compound, space group, method, result
CsOs₁₆Sb₂Si₁₄, I4/mmm, r2SCAN, ρ_calc 12.71 g/cc; decomposition energy ΔEd (compound minus competing phases) 62 meV atom⁻¹; E_coh 6.39 eV/atom; DOS at the Fermi level 0.29 per eV per atom
As₂CaMn₂, P3̄m1, r2SCAN, ρ_calc 4.62 g/cc; decomposition energy ΔEd (compound minus competing phases) -117 meV atom⁻¹; E_coh 3.77 eV/atom